First-principles data

| formula | case | functional | remark | result |
|---|---|---|---|---|
| gaseous TeO2F2 | name: difluorodioxotellurium | binary-encounter-Bethe (BEB) theory on G0W0 levels//ωB97X-D3(BJ) | not checked against measurements | electron-impact ionization rate coefficient (Maxwellian electrons, kT = 2 eV) 4.6e-17 m³/s; electron-impact ionization rate coefficient (Maxwellian electrons, kT = 3 eV) 6.2e-16 m³/s; electron-impact ionization rate coefficient (Maxwellian electrons, kT = 5 eV) 6e-15 m³/s; electron-impact ionization rate coefficient (Maxwellian electrons, kT = 10 eV) 4.2e-14 m³/s |
| gaseous SiF2BrI | name: bromodifluoroiodosilane | binary-encounter-Bethe (BEB) theory on G0W0 levels//ωB97X-D3(BJ) | not checked against measurements | electron-impact ionization rate coefficient (Maxwellian electrons, kT = 2 eV) 3.1e-16 m³/s; electron-impact ionization rate coefficient (Maxwellian electrons, kT = 3 eV) 2.7e-15 m³/s; electron-impact ionization rate coefficient (Maxwellian electrons, kT = 5 eV) 1.8e-14 m³/s; electron-impact ionization rate coefficient (Maxwellian electrons, kT = 10 eV) 9.5e-14 m³/s |
| gaseous HfF4(NMe3) | name: tetrafluoro(trimethylamine)hafnium | binary-encounter-Bethe (BEB) theory on G0W0 levels//ωB97X-D3(BJ) | not checked against measurements | electron-impact ionization rate coefficient (Maxwellian electrons, kT = 2 eV) 1.1e-16 m³/s; electron-impact ionization rate coefficient (Maxwellian electrons, kT = 3 eV) 1.5e-15 m³/s; electron-impact ionization rate coefficient (Maxwellian electrons, kT = 5 eV) 1.4e-14 m³/s; electron-impact ionization rate coefficient (Maxwellian electrons, kT = 10 eV) 9.5e-14 m³/s |
| gaseous TaOCl3 | name: trichlorooxotantalum | binary-encounter-Bethe (BEB) theory on G0W0 levels//ωB97X-D3(BJ) | not checked against measurements | electron-impact ionization rate coefficient (Maxwellian electrons, kT = 2 eV) 1.8e-16 m³/s; electron-impact ionization rate coefficient (Maxwellian electrons, kT = 3 eV) 2.1e-15 m³/s; electron-impact ionization rate coefficient (Maxwellian electrons, kT = 5 eV) 1.7e-14 m³/s; electron-impact ionization rate coefficient (Maxwellian electrons, kT = 10 eV) 9.8e-14 m³/s |
| gaseous CoI(CO)2 | name: dicarbonyliodocobalt | binary-encounter-Bethe (BEB) theory on G0W0 levels//ωB97X-D3(BJ) | not checked against measurements | electron-impact ionization rate coefficient (Maxwellian electrons, kT = 2 eV) 7.9e-16 m³/s; electron-impact ionization rate coefficient (Maxwellian electrons, kT = 3 eV) 4.9e-15 m³/s; electron-impact ionization rate coefficient (Maxwellian electrons, kT = 5 eV) 2.5e-14 m³/s; electron-impact ionization rate coefficient (Maxwellian electrons, kT = 10 eV) 1.1e-13 m³/s |
| gaseous Ni(CO)3(CNMe) | name: tricarbonyl(methyl isocyanide)nickel | binary-encounter-Bethe (BEB) theory on Hartree-Fock orbitals with an ωB97M-V threshold | not checked against measurements; its ionization threshold is unsure | electron-impact ionization rate coefficient (Maxwellian electrons, kT = 2 eV) 4.8e-16 m³/s; electron-impact ionization rate coefficient (Maxwellian electrons, kT = 3 eV) 2.8e-15 m³/s; electron-impact ionization rate coefficient (Maxwellian electrons, kT = 5 eV) 1.6e-14 m³/s |
| gaseous GaCl(OiPr) | name: chloro(isopropoxo)gallium | binary-encounter-Bethe (BEB) theory on G0W0 levels//ωB97X-D3(BJ) | not checked against measurements | electron-impact ionization rate coefficient (Maxwellian electrons, kT = 2 eV) 3.8e-16 m³/s; electron-impact ionization rate coefficient (Maxwellian electrons, kT = 3 eV) 3.2e-15 m³/s; electron-impact ionization rate coefficient (Maxwellian electrons, kT = 5 eV) 2.1e-14 m³/s; electron-impact ionization rate coefficient (Maxwellian electrons, kT = 10 eV) 1.1e-13 m³/s |
| gaseous Ru(vtms)(CO)3 | name: tricarbonyl(vinyltrimethylsilane)ruthenium | binary-encounter-Bethe (BEB) theory on Hartree-Fock orbitals with an ωB97M-V threshold | not checked against measurements | electron-impact ionization rate coefficient (Maxwellian electrons, kT = 2 eV) 8.2e-16 m³/s; electron-impact ionization rate coefficient (Maxwellian electrons, kT = 3 eV) 5.6e-15 m³/s; electron-impact ionization rate coefficient (Maxwellian electrons, kT = 5 eV) 3.4e-14 m³/s; electron-impact ionization rate coefficient (Maxwellian electrons, kT = 10 eV) 1.8e-13 m³/s |
| gaseous AlMe3(AsH3) | name: (arsine)trimethylaluminium | binary-encounter-Bethe (BEB) theory on G0W0 levels//ωB97X-D3(BJ) | not checked against measurements | electron-impact ionization rate coefficient (Maxwellian electrons, kT = 2 eV) 5.7e-16 m³/s; electron-impact ionization rate coefficient (Maxwellian electrons, kT = 3 eV) 4.6e-15 m³/s; electron-impact ionization rate coefficient (Maxwellian electrons, kT = 5 eV) 2.9e-14 m³/s; electron-impact ionization rate coefficient (Maxwellian electrons, kT = 10 eV) 1.5e-13 m³/s |
| gaseous InCl2(PH3) | name: dichloro(phosphine)indium | binary-encounter-Bethe (BEB) theory on G0W0 levels//ωB97X-D3(BJ) | not checked against measurements | electron-impact ionization rate coefficient (Maxwellian electrons, kT = 2 eV) 6.2e-16 m³/s; electron-impact ionization rate coefficient (Maxwellian electrons, kT = 3 eV) 4.6e-15 m³/s; electron-impact ionization rate coefficient (Maxwellian electrons, kT = 5 eV) 2.7e-14 m³/s; electron-impact ionization rate coefficient (Maxwellian electrons, kT = 10 eV) 1.3e-13 m³/s |
| gaseous Cr(C6H6)(CO)3 | name: (benzene)tricarbonylchromium | binary-encounter-Bethe (BEB) theory on Hartree-Fock orbitals with an ωB97M-V threshold | not checked against measurements; its ionization threshold is unsure | electron-impact ionization rate coefficient (Maxwellian electrons, kT = 2 eV) 1e-15 m³/s; electron-impact ionization rate coefficient (Maxwellian electrons, kT = 3 eV) 5.5e-15 m³/s; electron-impact ionization rate coefficient (Maxwellian electrons, kT = 5 eV) 2.9e-14 m³/s; electron-impact ionization rate coefficient (Maxwellian electrons, kT = 10 eV) 1.5e-13 m³/s |
| gaseous NbF5(py) | name: pentafluoro(pyridine)niobium | binary-encounter-Bethe (BEB) theory on G0W0 levels//ωB97X-D3(BJ) | not checked against measurements | electron-impact ionization rate coefficient (Maxwellian electrons, kT = 2 eV) 1.9e-16 m³/s; electron-impact ionization rate coefficient (Maxwellian electrons, kT = 3 eV) 2.1e-15 m³/s; electron-impact ionization rate coefficient (Maxwellian electrons, kT = 5 eV) 1.8e-14 m³/s; electron-impact ionization rate coefficient (Maxwellian electrons, kT = 10 eV) 1.2e-13 m³/s |
| gaseous Ta(SH)2 | name: bis(sulfanyl)tantalum | binary-encounter-Bethe (BEB) theory on G0W0 levels//ωB97X-D3(BJ) | not checked against measurements; a ground state's spin is unsure | electron-impact ionization rate coefficient (Maxwellian electrons, kT = 2 eV) 1.3e-15 m³/s; electron-impact ionization rate coefficient (Maxwellian electrons, kT = 3 eV) 7.4e-15 m³/s; electron-impact ionization rate coefficient (Maxwellian electrons, kT = 5 eV) 3.5e-14 m³/s; electron-impact ionization rate coefficient (Maxwellian electrons, kT = 10 eV) 1.4e-13 m³/s |
| gaseous GaOBr | name: bromooxogallium | binary-encounter-Bethe (BEB) theory on G0W0 levels//ωB97X-D3(BJ) | not checked against measurements | electron-impact ionization rate coefficient (Maxwellian electrons, kT = 2 eV) 2.1e-16 m³/s; electron-impact ionization rate coefficient (Maxwellian electrons, kT = 3 eV) 1.8e-15 m³/s; electron-impact ionization rate coefficient (Maxwellian electrons, kT = 5 eV) 1.2e-14 m³/s; electron-impact ionization rate coefficient (Maxwellian electrons, kT = 10 eV) 6.1e-14 m³/s |
| gaseous TiF(NH3) | name: amminefluorotitanium | binary-encounter-Bethe (BEB) theory on G0W0 levels//ωB97X-D3(BJ) | not checked against measurements; a ground state's spin is unsure | electron-impact ionization rate coefficient (Maxwellian electrons, kT = 2 eV) 2.2e-15 m³/s; electron-impact ionization rate coefficient (Maxwellian electrons, kT = 3 eV) 8.1e-15 m³/s; electron-impact ionization rate coefficient (Maxwellian electrons, kT = 5 eV) 2.8e-14 m³/s; electron-impact ionization rate coefficient (Maxwellian electrons, kT = 10 eV) 9.2e-14 m³/s |
| gaseous Zr(vinyl)Cl3 | name: trichloro(vinyl)zirconium | binary-encounter-Bethe (BEB) theory on G0W0 levels//ωB97X-D3(BJ) | not checked against measurements | electron-impact ionization rate coefficient (Maxwellian electrons, kT = 2 eV) 3.8e-16 m³/s; electron-impact ionization rate coefficient (Maxwellian electrons, kT = 3 eV) 3.7e-15 m³/s; electron-impact ionization rate coefficient (Maxwellian electrons, kT = 5 eV) 2.6e-14 m³/s; electron-impact ionization rate coefficient (Maxwellian electrons, kT = 10 eV) 1.4e-13 m³/s |
| gaseous LaCl3(NMe3) | name: trichloro(trimethylamine)lanthanum | binary-encounter-Bethe (BEB) theory on G0W0 levels//ωB97X-D3(BJ) | not checked against measurements | electron-impact ionization rate coefficient (Maxwellian electrons, kT = 2 eV) 6.5e-16 m³/s; electron-impact ionization rate coefficient (Maxwellian electrons, kT = 3 eV) 5.7e-15 m³/s; electron-impact ionization rate coefficient (Maxwellian electrons, kT = 5 eV) 3.8e-14 m³/s; electron-impact ionization rate coefficient (Maxwellian electrons, kT = 10 eV) 1.9e-13 m³/s |
| gaseous TeMe2 | name: dimethyltellurium | binary-encounter-Bethe (BEB) theory on G0W0 levels//ωB97X-D3(BJ) | not checked against measurements | electron-impact ionization rate coefficient (Maxwellian electrons, kT = 2 eV) 1e-15 m³/s; electron-impact ionization rate coefficient (Maxwellian electrons, kT = 3 eV) 5.7e-15 m³/s; electron-impact ionization rate coefficient (Maxwellian electrons, kT = 5 eV) 2.7e-14 m³/s; electron-impact ionization rate coefficient (Maxwellian electrons, kT = 10 eV) 1.1e-13 m³/s |
| gaseous SiPh(OMe)3 | name: trimethoxy(phenyl)silane | binary-encounter-Bethe (BEB) theory on G0W0 levels//ωB97X-D3(BJ) | not checked against measurements | electron-impact ionization rate coefficient (Maxwellian electrons, kT = 2 eV) 7.5e-16 m³/s; electron-impact ionization rate coefficient (Maxwellian electrons, kT = 3 eV) 6e-15 m³/s; electron-impact ionization rate coefficient (Maxwellian electrons, kT = 5 eV) 3.9e-14 m³/s; electron-impact ionization rate coefficient (Maxwellian electrons, kT = 10 eV) 2.1e-13 m³/s |
| gaseous Sn(SiH3) | name: (silyl)tin | binary-encounter-Bethe (BEB) theory on G0W0 levels//ωB97X-D3(BJ) | not checked against measurements | electron-impact ionization rate coefficient (Maxwellian electrons, kT = 2 eV) 1.3e-15 m³/s; electron-impact ionization rate coefficient (Maxwellian electrons, kT = 3 eV) 6.7e-15 m³/s; electron-impact ionization rate coefficient (Maxwellian electrons, kT = 5 eV) 2.9e-14 m³/s; electron-impact ionization rate coefficient (Maxwellian electrons, kT = 10 eV) 1.1e-13 m³/s |
| gaseous GaMeBr2 | name: dibromo(methyl)gallium | binary-encounter-Bethe (BEB) theory on Hartree-Fock orbitals with an ωB97M-V threshold | not checked against measurements | electron-impact ionization rate coefficient (Maxwellian electrons, kT = 2 eV) 3.4e-16 m³/s |
| gaseous Mo(cod) | name: (1,5-cyclooctadiene)molybdenum | binary-encounter-Bethe (BEB) theory on G0W0 levels//ωB97X-D3(BJ) | not checked against measurements | electron-impact ionization rate coefficient (Maxwellian electrons, kT = 2 eV) 2.9e-15 m³/s; electron-impact ionization rate coefficient (Maxwellian electrons, kT = 3 eV) 1.5e-14 m³/s; electron-impact ionization rate coefficient (Maxwellian electrons, kT = 5 eV) 6.8e-14 m³/s; electron-impact ionization rate coefficient (Maxwellian electrons, kT = 10 eV) 2.7e-13 m³/s |
| gaseous Ta(NEt)H3 | name: (ethylimido)trihydridotantalum | binary-encounter-Bethe (BEB) theory on G0W0 levels//ωB97X-D3(BJ) | not checked against measurements | electron-impact ionization rate coefficient (Maxwellian electrons, kT = 2 eV) 4.2e-16 m³/s; electron-impact ionization rate coefficient (Maxwellian electrons, kT = 3 eV) 3.5e-15 m³/s; electron-impact ionization rate coefficient (Maxwellian electrons, kT = 5 eV) 2.2e-14 m³/s; electron-impact ionization rate coefficient (Maxwellian electrons, kT = 10 eV) 1.1e-13 m³/s |
| gaseous V(O)Me2 | name: dimethyloxovanadium | binary-encounter-Bethe (BEB) theory on G0W0 levels//ωB97X-D3(BJ) | not checked against measurements | electron-impact ionization rate coefficient (Maxwellian electrons, kT = 2 eV) 3e-16 m³/s; electron-impact ionization rate coefficient (Maxwellian electrons, kT = 3 eV) 2.5e-15 m³/s; electron-impact ionization rate coefficient (Maxwellian electrons, kT = 5 eV) 1.6e-14 m³/s; electron-impact ionization rate coefficient (Maxwellian electrons, kT = 10 eV) 8.4e-14 m³/s |
| gaseous OsH2 | name: osmium dihydride | binary-encounter-Bethe (BEB) theory on G0W0 levels//ωB97X-D3(BJ) | not checked against measurements | electron-impact ionization rate coefficient (Maxwellian electrons, kT = 2 eV) 7.5e-16 m³/s; electron-impact ionization rate coefficient (Maxwellian electrons, kT = 3 eV) 4.4e-15 m³/s; electron-impact ionization rate coefficient (Maxwellian electrons, kT = 5 eV) 2.1e-14 m³/s; electron-impact ionization rate coefficient (Maxwellian electrons, kT = 10 eV) 8.3e-14 m³/s |
| gaseous BH(OiPr) | name: hydrido(isopropoxo)boron | binary-encounter-Bethe (BEB) theory on G0W0 levels//ωB97X-D3(BJ) | not checked against measurements | electron-impact ionization rate coefficient (Maxwellian electrons, kT = 2 eV) 3.5e-16 m³/s; electron-impact ionization rate coefficient (Maxwellian electrons, kT = 3 eV) 2.4e-15 m³/s; electron-impact ionization rate coefficient (Maxwellian electrons, kT = 5 eV) 1.5e-14 m³/s; electron-impact ionization rate coefficient (Maxwellian electrons, kT = 10 eV) 8.2e-14 m³/s |
| gaseous GaH3(OMe2) | name: (dimethyl ether)trihydridogallium | binary-encounter-Bethe (BEB) theory on G0W0 levels//ωB97X-D3(BJ) | not checked against measurements | electron-impact ionization rate coefficient (Maxwellian electrons, kT = 2 eV) 2.8e-16 m³/s; electron-impact ionization rate coefficient (Maxwellian electrons, kT = 3 eV) 2.3e-15 m³/s; electron-impact ionization rate coefficient (Maxwellian electrons, kT = 5 eV) 1.5e-14 m³/s; electron-impact ionization rate coefficient (Maxwellian electrons, kT = 10 eV) 8.1e-14 m³/s |
| gaseous CoCl(CO) | name: carbonylchlorocobalt | binary-encounter-Bethe (BEB) theory on Hartree-Fock orbitals with an ωB97M-V threshold | not checked against measurements | electron-impact ionization rate coefficient (Maxwellian electrons, kT = 2 eV) 2.2e-16 m³/s; electron-impact ionization rate coefficient (Maxwellian electrons, kT = 3 eV) 1.7e-15 m³/s; electron-impact ionization rate coefficient (Maxwellian electrons, kT = 5 eV) 1.1e-14 m³/s |
| gaseous GeMe2(OMe)2 | name: dimethoxydimethylgermane | binary-encounter-Bethe (BEB) theory on G0W0 levels//ωB97X-D3(BJ) | not checked against measurements | electron-impact ionization rate coefficient (Maxwellian electrons, kT = 2 eV) 3.3e-16 m³/s; electron-impact ionization rate coefficient (Maxwellian electrons, kT = 3 eV) 3.1e-15 m³/s; electron-impact ionization rate coefficient (Maxwellian electrons, kT = 5 eV) 2.2e-14 m³/s; electron-impact ionization rate coefficient (Maxwellian electrons, kT = 10 eV) 1.2e-13 m³/s |
| gaseous GeMeI2 | name: diiodo(methyl)germanium | binary-encounter-Bethe (BEB) theory on G0W0 levels//ωB97X-D3(BJ) | not checked against measurements | electron-impact ionization rate coefficient (Maxwellian electrons, kT = 2 eV) 1.1e-15 m³/s; electron-impact ionization rate coefficient (Maxwellian electrons, kT = 3 eV) 7.4e-15 m³/s; electron-impact ionization rate coefficient (Maxwellian electrons, kT = 5 eV) 3.9e-14 m³/s; electron-impact ionization rate coefficient (Maxwellian electrons, kT = 10 eV) 1.7e-13 m³/s |
| gaseous IrCp(SMe2) | name: (cyclopentadienyl)(dimethyl sulfide)iridium | binary-encounter-Bethe (BEB) theory on G0W0 levels//ωB97X-D3(BJ) | not checked against measurements; a ground state's spin is unsure | electron-impact ionization rate coefficient (Maxwellian electrons, kT = 2 eV) 3.9e-15 m³/s; electron-impact ionization rate coefficient (Maxwellian electrons, kT = 3 eV) 1.8e-14 m³/s; electron-impact ionization rate coefficient (Maxwellian electrons, kT = 5 eV) 7.5e-14 m³/s; electron-impact ionization rate coefficient (Maxwellian electrons, kT = 10 eV) 2.9e-13 m³/s |
| gaseous NbCl | name: niobium monochloride | binary-encounter-Bethe (BEB) theory on G0W0 levels//ωB97X-D3(BJ) | not checked against measurements | electron-impact ionization rate coefficient (Maxwellian electrons, kT = 2 eV) 1.3e-15 m³/s; electron-impact ionization rate coefficient (Maxwellian electrons, kT = 3 eV) 6.5e-15 m³/s; electron-impact ionization rate coefficient (Maxwellian electrons, kT = 5 eV) 2.9e-14 m³/s; electron-impact ionization rate coefficient (Maxwellian electrons, kT = 10 eV) 1.1e-13 m³/s |